With r²SCAN, we obtain for rhombohedral La₃Th₅P₈ (lanthanum thorium phosphide) [No. 166] a volume of 26 Å³ per atom.

Calculations on orthorhombic Cs4 K2 O6 [No. 71] with HSE06 yield a theoretical band gap of 3.2 eV.

With r2SCAN+D4, we obtain for rhombohedral Bi1 Br3 I3 Lu1 [No. 146] an energy of formation of -1.2 eV per atom.

Calculations on monoclinic K1 Pb3 Sb1 Te5 [No. 12] with r2SCAN+rVV10 (remark: without LO-TO splitting) yield a top optical phonon of 154 cm⁻¹.

With r²SCAN, we obtain for monoclinic AgMgF₅ (silver magnesium fluoride) [No. 11] a density of 3.77 g/cm³, an energy above competing phases of 34 meV/atom and a cohesive energy of 3.56 eV/atom.

Calculations on Ac2OsIrI [P-6m2] with r2SCAN+rVV10 yield a volume of 31 Å³ per atom.

Calculations on orthorhombic B3 C2 Y2 [No. 65] with r2SCAN+rVV10 yield a density of 4.62 g/cm³, an energy above competing phases of 5 meV/atom, a cohesive energy of 6.77 eV/atom and a states at Fermi level of 0.29 per eV per atom.

Calculations on Li4CN2F2 [P-1] with a learned potential, on a structure that the potential relaxed and DFT didn't yield a volume by a learned potential, on a structure that it relaxed and DFT didn't of 10.52 Å³ per atom, a formation energy by a learned potential, on a structure that it relaxed and DFT didn't of -1.761 eV per atom and an energy above rivals by a learned potential, on a structure that it relaxed and DFT didn't of 67 meV per atom.

With r²SCAN, we obtain for cubic intermetallic Nb₁₃Pt₃ [No. 202] a spin polarisation of the current, negative for the minority spin of 0.0 %, a lowest plasma frequency of any direction of 2.52 eV, a highest plasma frequency of any direction of 2.52 eV, a resistivity times mean free path of 19.1 10⁻¹⁶ Ω m², a resistivity times mean free path, along the best axis of 19.1 10⁻¹⁶ Ω m² and a resistivity times mean free path, along the worst axis of 19.1 10⁻¹⁶ Ω m².

With r²SCAN, we obtain for rhombohedral Sr₄SnO₆ (strontium tin oxide) [No. 167] (remark: without LO-TO splitting) a top optical phonon of 569 cm⁻¹.

Calculations on ThCoSi [P4/nmm] with r²SCAN yield a largest atomic moment of 1.03 μB, a magnetisation of 0.25 T, a size of the spin polarisation at Fermi level of 76 % and a lead of parallel spins over the best other order of 22.6 meV per magnetic atom.

With the Bethe-Salpeter equation (on r2SCAN's bands), we obtain for tetragonal RbNa₂TaS₄ (rubidium sodium tantalum sulfide) [No. 121] a binding energy of the lowest singlet exciton by the Bethe-Salpeter equation of 1.240 eV, a height of the first bright exciton above the lowest singlet of 261 meV, a separation of the lowest singlet from the first that isn't dark of 0.000 meV, a total oscillator strength of the first bright exciton of 0.61 per nm³, a best-polarised oscillator strength of the first bright exciton of 1.8 per nm³ and a height of the lowest singlet exciton above the lowest triplet of 217.7 meV.

Calculations on tetragonal intermetallic LaZn₁₁ [No. 141] with r²SCAN yield a density of 7.54 g/cm³, an energy above competing phases of -2 meV/atom, a cohesive energy of 1.94 eV/atom and a states at Fermi level of 0.25 per eV per atom. Measurements on LaZn11 (I41/amd) find a density of 7.27 g/cm³ (BaCd11 type, X-ray density, X-ray powder diffraction).

With r²SCAN, we obtain for rhombohedral BeTi₃N₄ (beryllium titanium nitride) [No. 160] a volume of 9 Å³ per atom.

With anisotropic Eliashberg theory in PBEsol, we obtain for hexagonal La₃Y₂C (lanthanum yttrium carbide) [No. 194] a superconducting temperature by anisotropic Eliashberg theory of 4.0 K.

Calculations on cubic RbWN₂ (rubidium tungsten nitride) [No. 227] with PBEsol yield a density of 6.06 g/cm³ and a states at Fermi level of 0.43 per eV per atom.

With r²SCAN, we obtain for tetragonal Ni₅Be₂H₂ (nickel beryllium hydride) [No. 139] a phonon-limited resistivity at 300 K along the best direction in r2SCAN of 5.36 μΩ cm, a ratio of the highest to the lowest resistivity by direction in r2SCAN of 2.07, a phonon-limited resistivity at 77 K by Ziman's formula of 0.58 μΩ cm, a rise of the phonon-limited resistivity with temperature at 300 K in r2SCAN of 0.486 % per K, a Drude lifetime of the electrons at 300 K in r2SCAN of 32.7 fs and a plasma energy in r2SCAN of 4.81 eV.

With r2SCAN+rVV10, we obtain for Li2Rh3PdBi3 [P63/mcm] an energy of formation of -0.3 eV per atom.

With r²SCAN, we obtain for orthorhombic intermetallic MgNiGa [No. 74] a volume of 14 Å³ per atom.

Calculations on trigonal HfTiO (hafnium titanium oxide) [No. 156] with PBEsol yield a resistivity at 300 K of a square wire 8 nm wide of 23.8 μΩ cm.

With r²SCAN, we obtain for BeGa2O4 [P21/m] a volume of 11 Å³ per atom.

With r2SCAN+D4, we obtain for monoclinic Al1 I5 Sb1 [No. 5] an energy of formation of -0.5 eV per atom.

With r²SCAN, we obtain for Ag7Sb [P-6m2] a density of 9.95 g/cm³, a cohesive energy of 2.80 eV/atom and a states at Fermi level of 0.247 per eV per atom.

With optB86b-vdW, we obtain for monoclinic I1 Lu1 O3 Ti1 [No. 12] a density of 5.93 g/cm³ and an energy above competing phases of 19 meV/atom.